First-principles data

ωB97M-V/SMD//B3LYP-D4 with no outer waters gives the water-solvated [Cd(C2O4)(H2O)4] complex (octahedral, singlet, ligand bound by 2 carboxyl O; ligand, in any protonation state: oxalate) a Cd–ligand Wiberg bond order (carboxyl O donor) of 0.12, a smallest Wiberg bond order among the Cd–OH2 bonds of 0.09 and a greatest Cd–Ow Wiberg index among the water ligands of 0.10.